First-principles data

According to HISS + transition-state theory with a kT/h prefactor, regular Zn-O bonding site near the all-amorphous interface of HfO2 on InGaZn4O7 (1.9 Å into the amorphous InGaZn4O7 from interface 2, total charge 0, reaction: among the atoms of Zn-O + HF, a step that breaks Zn-O, Zn-F, O-Hf, Hf-O and O-H and forms Zn-F, O-Hf, O-H and Hf-O) (remark: one path at one site in one model; a more direct path may be much lower; may include a change elsewhere in the stack; not checked against measurements) has a log10 of the zero-point-corrected forward rate per second (at 125 °C) of -3.6, a log10 of the zero-point-corrected forward rate per second (at 400 °C) of 3.4, a log10 of the zero-point-corrected reverse rate per second (at 125 °C) of 1.7 and a log10 of the zero-point-corrected reverse rate per second (at 400 °C) of 6.5. At the r2SCAN level, a self-supporting film (orientation (110), thickness 1.12 nm) of cubic molybdenum (Mo) [Im-3m, cubic] (thickness: 5 atomic layers, top-side adsorbate: ordered H at 7.1 atoms/nm², temperature: 300 K, transport direction: [001]) (remark: not checked against measurements) shows a ballistic conductance per width of 15.8 G₀/nm, a ballistic conductance per cross-sectional area of 1.10 ×10¹⁵ S/m², a ratio to the bulk's ballistic conductance per area of 0.893, a ratio to the bulk's conductivity (at the same constant relaxation time) of 0.676 and a ratio to the clean film's ballistic conductance (along the same crystal direction) of 0.809. According to HSE06, Ge on Si's site in beta-Si3N4 [P63/m] (charge -1, spin 1/2, about Cs symmetry, nucleus: N with 2 Si at 1.65 to 1.69 Å and 1 Ge at 1.92 Å, 1.92 Å from the atom with the most spin, mean of 2 alike) (remark: this charge is never the stable one) has an isotropic ¹⁴N hyperfine coupling a of 93.2 MHz, an axial ¹⁴N hyperfine coupling b (A∥ = a + 2b) of 7.10 MHz, a quadrupole coupling eQVzz/h of ¹⁴N of -1.89 MHz, a field-gradient asymmetry η of 0.25, a net spin on the atom (in its Voronoi cell) of 0.166 electrons and a net s spin on the atom (in its PAW sphere) of 0.030 electrons. At the HSE06 level, a defect pair of a C dopant on a Si site and H in an interstitial position in α-quartz silicon(IV) oxide (charge 0, spin 1/2, about C1 symmetry, nucleus: O with 1 C at 1.33 Å and 1 Si at 1.60 Å, 1.33 Å from the atom with the most spin) (remark: this charge is never the stable one) shows an isotropic ¹⁷O hyperfine coupling a of -58.2 MHz, an axial ¹⁷O hyperfine coupling b (A∥ = a + 2b) of -15.4 MHz, a quadrupole coupling eQVzz/h of ¹⁷O of -10.3 MHz, a field-gradient asymmetry η of 0.16, a net spin on the atom (in its Voronoi cell) of 0.091 electrons and a net s spin on the atom (in its PAW sphere) of 0.006 electrons.